Calculated properties

layered Li2MnO3 (space group C2/m) was studied in r2SCAN+rVV10, where its G equals 95 GPa and its elastic modulus (E) equals 229 GPa.

Within r2SCAN+rVV10, LaBiO2Te (space group I4mm) is found to have a V/N of 21.0 Å³/atom.

orthorhombic ZnW2N4 (space group Pmn21) was studied in r2SCAN, where its net magnetic moment μ equals 0.00 Bohr magnetons per atom.

Within HSE06, monoclinic Si3SbAs2 (space group C2/m) is found to have a calculated energy gap of 1.41 eV.